Simulation summary

Experiment gives NbCrSi (P-62m) a density of 6.6 g/cm³ (Fe2P type, direct density measurement). Calculations on niobium chromium silicide (NbCrSi) in No. 189 with DFT-r2SCAN yield a shear modulus μ of 113 GPa, an elastic modulus (E) of 279 GPa, a Poisson's ratio of 0.23, a ρ of 6.53 g/cc, a modulus of hydrostatic compression of 174 GPa and a universal anisotropy index A^U of 0.13.